First-principles data

According to GGA-PBEsol, P substituting for Ge in diamond-cubic Ge [Fd-3m] (1 in 32) has a lattice parameter a of 5.688 Å, an average distance from the impurity site to the 4 nearest atoms of 2.428 Å and a change in average atomic volume of 0.021 %.

According to revTPSS, YSc2Al2N5 [C2/m] (remark: doubtful: it includes the strain energy of another functional's geometry) has an E_form of -1.52 eV per atom.